Simulation summary

Within rev-vdW-DF2, the band of the skeletal bend at C bonded to Mo and O (mixed with the skeletal bend at Mo bonded to five C and O; skeletal bend at O bonded to C and Hf; the highest in wavenumber of 4 such; 2 modes per cell) at the reacting site after the step Mo(CO)6 → Mo(CO)5* + CO on HfO2(-111) (monoclinic, hydroxylated, terminal OH 2.3/nm², bridging OH 2.3/nm²) (1.3 nm² per periodic cell) (remark: not checked against measurements; the product may have lower forms) is found to have an infrared intensity (per cell, field normal to the surface) of 0.7 km/mol.

The band of the antisymmetric Mo-O stretch of O bonded to Mo and Rh (one mode per cell) at the reacting site after the step MoO2Cl2 → MoO2Cl* + Cl* on adsorbate-free Rh(111) (1.0 nm² per periodic cell) was studied in rev-vdW-DF2 (remark: not checked against measurements; the product may have lower forms), where its infrared intensity (per cell, field normal to the surface) equals 0.0 km/mol.

Within GGA-PBEsol, the band of the symmetric C-H stretch of CH3 bonded to N (5 modes per cell) at the reacting site after the step Ti(NMe2)4 → Ti(NMe2)3* + NMe2* on adsorbate-free Ir(111) (1.0 nm² per periodic cell) (remark: not checked against measurements; the product may have lower forms) is found to have an infrared intensity (per cell, field normal to the surface) of 93 km/mol.

Within rev-vdW-DF2, the band of the antisymmetric C-H stretch of CH3 bonded to O (2 modes per cell) at the reacting site after the step O-H* + SiMe3(OMe) → O-SiMe2(OMe)* + CH4 on α-cristobalite SiO2(101) with 4.9 single silanols per nm² (1.6 nm² cell) (remark: not checked against measurements; the product may have lower forms) is found to have an infrared intensity (per cell, field normal to the surface) of 5.0 km/mol.

The band of the C-C stretch of CH bonded to two C and Hf (the lower in wavenumber of 2 such; one mode per cell) at the reacting site after the step N-H* + HfCp(NMe2)3 → N-Hf(C5H5)(NMe2)2* + HNMe2 on β-Si3N4(0001) with surface densities of 6.0 nm⁻² for NH2 and 6.0 nm⁻² for NH (1.5 nm² per periodic cell) was studied in GGA-PBEsol (remark: not checked against measurements; the product may have lower forms), where its infrared intensity (per cell, field normal to the surface) equals 0.5 km/mol.

The band of the scissor of SiH2 bonded to C and Si (one mode per cell) at the reacting site after the step SiH3CH3(g) → SiH2CH3* + H* (at the two atoms of one dimer (bare Si and bare Si)) on bare Si(001)-2×1 (2.4 nm² per periodic cell) was studied in r2SCAN+rVV10 (remark: not checked against measurements; the product may have lower forms), where its infrared intensity (per cell, field normal to the surface) equals 0.3 km/mol.

Within GGA-PBEsol, the band of the bend of OH bonded to three Mg (mixed with the bend of OH bonded to Hf and three Mg; the 3rd highest in wavenumber of 4 such; 3 modes per cell) at the reacting site after the step O-H* + Hf(NMe2)4 → O-Hf(NMe2)3* + HNMe2 on hydroxylated MgO(111), with 13.1 bridging OH per nm² (0.9 nm² per periodic cell) (remark: not checked against measurements; the product may have lower forms) is found to have an infrared intensity (per cell, field normal to the surface) of 20 km/mol.

The band of the antisymmetric C-H stretch of CH3 bonded to C (mixed with the antisymmetric C-H stretch of CH2 bonded to C and Zn; 3 modes per cell) at the reacting site before the step O-H* + O-ZnEt* → (O)2Zn* + C2H6 (earlier: ZnEt2 binds at O-H and loses Et as C2H6) on amorphous InGaZnO4 surface model (OH coverage = 6.9 nm⁻²) (1.2 nm² per periodic cell) was studied in rev-vdW-DF2 (remark: not checked against measurements; one small patch, and a learned potential made the glass), where its infrared intensity (per cell, field normal to the surface) equals 27 km/mol.